{"formula": "Bi2Na", "sg": "Fd-3m, No. 227", "case": "lead at the bismuth position (PbBi), 1 out of 16", "xc": "PBEsol+D3", "remark": "doubtful", "DOS near E_F (about ±0.4 eV) [states/eV per atom]": 0.305}
{"formula": "V4W3Mn", "sg": "P4/mmm", "case": "(110) surface, 8.5 Å film", "xc": "HSE06", "computed band gap [eV]": 0.00}
{"formula": "ZrSi2O6", "sg": "C2/c, No. 15", "case": "(0 0 1)-oriented surface, film thickness 7.6 Å", "xc": "r2SCAN+rVV10", "specific surface energy [J/m^2]": 1.82}
{"formula": "NiFe2As", "sg": "I-4, No. 82", "xc": "PBEsol+DMFT", "maximum dynamically screened moment of a d shell in the paramagnetic state [Bohr magnetons]": 1.968, "largest unscreened (instantaneous) d-shell local moment [Bohr magnetons]": 2.430}
{"formula": "SnS2", "sg": "Fd-3m, No. 227", "case": "gold at the tin position (AuSn), x_Au = 25%", "xc": "HSE06", "computed widest band gap in the vicinity of the Fermi level [eV]": 0.573, "computed energy gap between occupied and unoccupied states [eV]": 0.000, "expt.": "undoped SnS2 (2H, P-3m1): band gap = 2.2 eV (indirect)"}
{"formula": "Ni3Sr2", "sg": "P-3m1, No. 164", "case": "(11-20)-oriented surface, film thickness 8.1 Å", "xc": "AM05", "remark": "doubtful: it includes the strain energy of another functional's geometry", "specific surface energy [J/m^2]": 1.20}
{"formula": "InPdBa", "sg": "C2/m, No. 12", "case": "(1 1 0)-oriented surface, film thickness 8.8 Å", "xc": "r2SCAN+rVV10", "specific surface energy [J/m^2]": 1.00}
{"formula": "Co6NiMnB4", "sg": "Amm2, No. 38", "xc": "PBEsol", "mean atomic volume [Å3/atom]": 8.4}
{"formula": "L12 FeNi3", "case": "aluminum at the nickel position (AlNi), 1 out of 24", "xc": "r2SCAN", "DOS near E_F (about ±0.4 eV) [states/eV per atom]": 0.640, "spin polarization near the Fermi level [%]": -56.12, "highest spin magnetic moment among all atomic sites [Bohr magnetons]": 3.210}
{"formula": "Ni3Co4Fe", "sg": "R3m, No. 160", "case": "(11-20)-oriented surface, film thickness 3.7 Å", "xc": "PBEsol", "highest spin magnetic moment among all atomic sites [Bohr magnetons]": 2.895}
{"formula": "Rh2Mg", "sg": "P63/mmc, No. 194", "case": "(10-10)-oriented surface, film thickness 13.2 Å", "xc": "PBEsol", "workfunction [eV]": 4.14}
{"formula": "Nb2WSi3Ge3", "sg": "C2", "xc": "PBEsol", "DOS near E_F (about ±0.4 eV) [states/eV per atom]": 0.329, "G_VRH [GPa]": 138.2, "Young's modulus (Voigt–Reuss–Hill average) [GPa]": 331.7, "highest Γ-point phonon frequency of the simulation cell [cm⁻¹]": 371.7, "excess enthalpy over a mechanical mixture of C222 Nb2WSi6 and C222 Nb2WGe6 [meV atom⁻¹]": 23.94, "Hill-averaged Poisson ratio": 0.201}
{"formula": "SnAg2Te3", "sg": "Cmc21, No. 36", "xc": "r2SCAN+D3(BJ)", "E_f [eV/atom]": -0.11}
{"formula": "Au6Ag5Cu", "sg": "Immm", "xc": "HSE06", "remark": "doubtful: it includes the strain energy of another functional's geometry", "E_f [eV/atom]": -0.05}
{"formula": "Zn4Si4Bi6SbP", "sg": "P1, No. 1", "xc": "PBEsol", "crystallographic density D_x [g/cm^3]": 6.604, "average nearest-neighbor distance [Å]": 2.537, "lattice parameter along the a axis [Å]": 7.342, "length of lattice vector b [Å]": 7.420, "unit-cell parameter c [Å]": 8.656, "mean nearest-neighbour (NN) distance of antimony for a coordination number of 4 [Å]": 2.577}
{"formula": "Zr2La2O7", "sg": "Fd-3m, No. 227", "case": "titanium at the zirconium position (TiZr), 1 out of 8", "xc": "r2SCAN", "computed widest band gap in the vicinity of the Fermi level [eV]": 3.845, "computed energy gap between occupied and unoccupied states [eV]": 3.845}